Calculated properties

Task: estimate the r2SCAN meta-GGA result for Mg2SiSe4 (space group Pnma).
Answer: K0 49 GPa

Q: What does HSE06 hybrid DFT give for AgScSe2 (space group P-3m1)?
A: The average volume per atom is 21.9 Å³ per atom.

Q: What does r2SCAN meta-GGA give for K2ZnSnTe4 (space group I-42m)?
A: The shear modulus μ is 12 GPa and the E-modulus is 30 GPa.

Q: What does r2SCAN+rVV10 give for B2 ScCu (space group Pm-3m)?
A: The crystallographic density Dx is 5.37 g/cm^3, the E_hull (compound itself excluded from the hull) is -36 meV/atom, the E_coh is 4.44 eV/atom and the Fermi-level density of states is 0.61 per eV per atom.

Q: What does DFT-LDA give for the (11-26) facet of Ca2Al7 (space group R-3m)?
A: The E_surf is 1.02 J m⁻².

Q: What does r2SCAN+rVV10 give for a neutral Te vacancy in Ag2ZnSiTe4 (space group I-4)?
A: The net moment change per monovacancy (ΔM_vac) is 0.00 Bohr magnetons.

Q: What does r2SCAN+rVV10 give for ordered Ga0.75Al0.25P (space group I-42m)?
A: The crystallographic density Dx is 3.70 g/cm^3, the E_hull (compound itself excluded from the hull) is 3 meV/atom and the E_coh is 3.94 eV/atom.

Q: What does the study of adsorption in HSE06 (starting from r2SCAN's structures) give for the (10-17) facet of Cu6Au (space group R-3m)?
A: The DFT-HSE06 adsorption energy of atomic hydrogen is -0.25 eV, the DFT-HSE06 adsorption energy of atomic sulfur is -1.36 eV and the HSE06 adsorption energy difference ΔE_H* − ΔE_S* is 1.11 eV.

Q: What does r2SCAN+U ΔSCF, scaled to measurement give for Ba2Cd(BO3)2 (space group C2/m)?
A: The estimated E_abs (Ce³⁺, lowest 4f→5d) is 3.47 eV.

Q: What does HSE06 hybrid DFT give for Sc7W12ReO48 (space group P1)?
A: The computed band gap is 1.11 eV.

Q: What does r2SCAN meta-GGA give for Hf3TcIn2 (space group P4/mmm)?
A: The magnetic moment is 0.00 μ_B/atom.

Task: estimate the r2SCAN meta-GGA result for the (11-22) facet of Li5MgPb3 (space group P63/mcm).
Answer: E_vac − EF 3.57 eV

Task: estimate the r2SCAN meta-GGA result for LuYO2(O2) (space group Cm).
Answer: electron polaron level depth (E_CBM − ε_pol) 4.32 eV, self-trapping energy EST for electrons 2.76 eV and depth of the self-trapped electron level on Lu 0.00 eV

Q: What does r2SCAN meta-GGA give for an isolated Si impurity in Mo3B2 (space group P4/mbm)?
A: The dilute heat of solution of Si is 0.18 eV, the silicon solution energy E_sol at saturation is 1.49 eV and the Si impurity relaxation volume Ω_rel is 7.6 Å³.

Q: What does r2SCAN meta-GGA give for TiCrC2 (space group P63/mmc)?
A: The shear modulus μ is 191 GPa and the E-modulus is 459 GPa.

Q: What does r2SCAN meta-GGA give for La6Ir3Pd (space group Amm2)?
A: The magnetic moment is 0.00 μ_B/atom.